rock-salt ZrN [Fm-3m], -0.8% uniaxial strain along [001] by PBE (remark: without LO-TO splitting) => ω_max(Γ) 498 1/cm
monoclinic GePSe3 [C2/m], at the lattice parameters of SnPSe3 by rev-vdW-DF2 => directional harmonic mean hole mass ⟨1/mh*⟩⁻¹ 0.614 m0